First-principles data

Crystal	Space group	Case	Method	Result
Pt2In	P63/mmc	-	MACE-MPA-0 (machine-learned potential)	average volume per atom 17.2 Å^3/atom
SrGa$_{2}$As$_{2}$	P6$_{3}$/mmc, no. 194	-	r²SCAN	average volume per atom 24.4 Å^3/atom
URh₂Ge₂	I4/mmm, no. 139	uniaxial strain ∥ [100]: +1.6%	HSE12s	magnetic moment 0.00 μB per atom
CaZnSi	P6$_{3}$/mmc, no. 194	-2.25% biaxial strain in the (0001) plane	PET-OMAD-S (machine-learned potential)	average volume per atom 19.9 Å^3/atom